{"formula": "TiVO4", "sg": "C2221", "xc": "r2SCAN+U", "volume [Å³/atom]": 11.2}
{"formula": "SrCaBiTaO6", "sg": "No. 4", "xc": "r2SCAN", "bulk modulus [GPa]": 113}